Calculated properties

hexagonal ruthenium (space group No. 194), hop of a single Pt impurity into an adjacent Ru vacancy, d = 2.7 Å, Δ(x, y, z) = (1, 1, 0) in fractional coordinates | r2SCAN (remark: not checked against measurements) | energy barrier E_b 2.21 eV
Cu (space group Fm-3m), jump of one solute Ni atom into a neighboring Cu vacancy, 2.53 Å jump with fractional vector 0, 0.5, 0.5 | r2SCAN (remark: not checked against measurements) | energy barrier E_b 1.02 eV